{"formula": "EuCoGeN", "sg": "P4/nmm", "xc": "r2SCAN", "net magnetic moment μ [μB/atom]": 0.00}